DFT results

Zn4Pt2Sr (space group #136) by SevenNet-l3i5 (machine-learned potential) -> formation energy -0.6 eV per atom
Ga5Co2Ba (space group #71) by MACE-MPA-0 (machine-learned potential) -> volume 19 Å³ per atom
InScRb2Cl6 (space group #148), Cl_i^0 defect, 30-atom cell by HSE06 hybrid DFT -> calculated widest gap near the Fermi level 1.851 eV, calculated gap between filled and empty levels 1.260 eV, net spin moment of the cell 1 μB, largest spin moment on one atom 0.291 μB
Bi2Se3 (space group Cm) by r2SCAN+D3(BJ) -> lattice constant a 7.142 Å, lattice constant b 4.130 Å, lattice constant c 10.22 Å, density 7.423 g/cm³, mean distance to the nearest neighbour 2.894 Å, mean distance from Se to its 3 nearest neighbours 2.929 Å; vs experiment: Bi2Se3 (hexagonal, R-3m): density = 7.5 g/cm³ (298 K)
GaZr4Si (101) surface (space group #124), 4.1 Å film by HSE06 hybrid DFT -> density of states within about 0.2 eV of the Fermi level 1.008 states/eV per atom
Cu5Pt2 (001) surface (space group #15), 6.8 Å film by HSE06 hybrid DFT -> work function 4.7 eV
Rh4As4Te3Se (space group #146) by DFT (PBEsol) -> bulk modulus 140 GPa
AlPt2Y (11-20) surface (space group #194), 10.8 Å film by vdW-DF-cx (remark: doubtful: it includes the strain energy of another functional's geometry) -> surface energy 1.8 J/m²
Ba3Sr3Ca8 (space group P-1), neutral Sr-on-Ca antisite (next to 4 Ba, 6 Ca and 2 Sr), 28-atom cell by HSE06 hybrid DFT -> density of states within about 0.4 eV of the Fermi level 1.032 states/eV per atom
Cr2LaP2 (101) surface (space group #139), 7.1 Å film by HSE03 -> calculated band gap 0.0 eV
BiRu2Sc (110) surface (space group #225), 6.8 Å film by DFT (PBEsol) -> density of states within about 0.2 eV of the Fermi level 0.962 states/eV per atom
RuPt2Al4 (space group R-3m) by DFT-LDA -> density of states within about 0.2 eV of the Fermi level 0.266 states/eV per atom